* bare GaAs(110), C atom (in C2H6Al; bonded to 3 H and Al; C-Al 1.97 Å) of the adsorbed product of the step AlMe3 → AlMe2* + Me*, coverage 0.74 per nm²: r²SCAN on r²SCAN+rVV10 geometries (remark: the product may have lower forms) Bader charge of C (ground state) -0.71 e, Bader charge of C (with the core hole, counting its charge) -1.41 e, adsorbate's gain of Bader electrons with the core hole (which overstates the charge transfer) 0.21
* unfunctionalized (10$\bar{1}$0) face of ZnO in the wurtzite structure, C atom (in C4H12NSi; bonded to 2 H, N and C; one of 2 alike) of the adsorbed product of the step SiH2(NEt2)2 → SiH2(NEt2)* + NEt2*, coverage 0.75 per nm²: r²SCAN on r²SCAN+rVV10 geometries (remark: the product may have lower forms) Bader charge of C (ground state) 0.43 e, Bader charge of C (with the core hole, counting its charge) -0.75 e, adsorbate's gain of Bader electrons with the core hole (which overstates the charge transfer) 0.15
* bare β-Ga2O3(010), C atom (bonded to O and 2 C, and to O of the surface) of intact adsorbed acetylacetone (enol), coverage 0.73 per nm²: r²SCAN on r²SCAN+rVV10 geometries (remark: the surface is metastable, as it has a lower form; at best metastable, as a reacted form is lower; a bond of the surface opens) Bader charge of C (ground state) 1.12 e, Bader charge of C (with the core hole, counting its charge) 0.00 e, adsorbate's gain of Bader electrons with the core hole (which overstates the charge transfer) 0.67
* Cu(111) (clean surface), C atom (bonded to 3 H and C; C-C 1.51 Å; one of 6 alike) of intact adsorbed Ti(OiPr)4, coverage 0.67 per nm²: r²SCAN on r²SCAN+rVV10 geometries Bader charge of C (ground state) 0.00 e, range of the initial-state C 1s shifts over the like atoms (highest less lowest) 0.11 eV
* clean 4H-SiC (11$\bar{2}$0), surface C atom (bonded to 3 Si, and to C of the adsorbate; level with the adsorbate-free surface's top heavy atom) beside intact adsorbed pyridine, coverage 0.93 per nm²: r²SCAN on r²SCAN+rVV10 geometries Bader charge of C (ground state) -2.08 e, Bader charge of C (with the core hole, counting its charge) -1.99 e
* hydroxylated (0001) surface of hexagonal La$_2$O$_3$ with 10.0 OH groups per nm², C atom (in C2H6AlO; bonded to 2 H, C and Al) of the adsorbed product of the step O-AlEt2* + H2O → O-AlEt(OH)* + C2H6 (earlier: AlEt3 monomer binds at O-H and loses Et as C2H6), coverage 0.83 per nm²: r²SCAN on r²SCAN+rVV10 geometries (remark: one of several forms of this termination; the surface is metastable, as it has a lower form; the product may have lower forms) Bader charge of C (ground state) -0.59 e
* non-crystalline Ta$_2$O$_5$ carrying 4.7 OH per nm² of surface, C atom (in C3H8AlO2; bonded to H, O and 2 C) of the adsorbed product of the step O-AlMe(OiPr)* + H2O → O-Al(OH)(OiPr)* + CH4 (earlier: AlMe2(OiPr) monomer binds at O-H and loses Me as CH4), coverage 0.79 per nm²: r²SCAN on r²SCAN+rVV10 geometries (remark: one small patch, and a learned potential made the glass; the surface is metastable, as it has a lower form; the product may have lower forms) Bader charge of C (ground state) 0.57 e, Bader charge of C (with the core hole, counting its charge) -0.56 e, adsorbate's gain of Bader electrons with the core hole (which overstates the charge transfer) 0.08
* hydroxylated α-Al$_2$O$_3$ (0001) facet with bridge-bonded OH at a surface concentration of 15.3/nm², C atom (in C2H5Ga; bonded to 3 H and C) of the adsorbed product of the step O-H* + O-GaEt2* → (O)2GaEt* + C2H6 (earlier: GaEt3 binds at O-H and loses Et as C2H6), coverage 0.73 per nm²: r²SCAN on r²SCAN+rVV10 geometries (remark: the product may have lower forms) Bader charge of C (ground state) 0.03 e, Bader charge of C (with the core hole, counting its charge) -1.10 e, adsorbate's gain of Bader electrons with the core hole (which overstates the charge transfer) 0.12
* unpassivated silicon (100) in the p(2×2) tilted-dimer structure, C atom (in C2H6N; bonded to 3 H and N; one of 2 alike) of the adsorbed product of the step Ti(NMe2)4 → Ti(NMe2)3* + NMe2*, coverage 0.85 per nm²: r²SCAN on r²SCAN+rVV10 geometries (remark: the product may have lower forms) Bader charge of C (ground state) 0.37 e, Bader charge of C (with the core hole, counting its charge) -0.78 e, adsorbate's gain of Bader electrons with the core hole (which overstates the charge transfer) 0.15, range of the initial-state C 1s shifts over the like atoms (highest less lowest) 0.24 eV
* unpassivated germanium (100) in the p(2×2) tilted-dimer structure, C atom (in C8H13Pt; bonded to 3 H and C) of reacted Pt(MeCp)Me3 (split into C8H13Pt (on Ge) and CH3 (on Ge)), coverage 0.78 per nm²: r²SCAN on r²SCAN+rVV10 geometries (remark: other products may be lower) Bader charge of C (ground state) 0.03 e, Bader charge of C (with the core hole, counting its charge) -1.12 e, adsorbate's gain of Bader electrons with the core hole (which overstates the charge transfer) 0.28
* Mo(110) (clean surface), C atom (in C4H11NSi; bonded to 2 H and C, and to 3 Mo of the surface) of reacted SiH3(NEt2) (split into C4H11NSi (on Mo) and 2 × H (on Mo)), coverage 0.89 per nm²: r²SCAN on r²SCAN+rVV10 geometries (remark: other products may be lower) Bader charge of C (ground state) -0.50 e, Bader charge of C (with the core hole, counting its charge) -1.21 e, adsorbate's gain of Bader electrons with the core hole (which overstates the charge transfer) 0.67
* pristine GaN (10$\bar{1}$0) facet, C atom (bonded to H and 2 C; C-C 1.38 to 1.39 Å; one of 2 alike) of intact adsorbed pyridine, coverage 1.01 per nm²: r²SCAN on r²SCAN+rVV10 geometries Bader charge of C (ground state) 0.05 e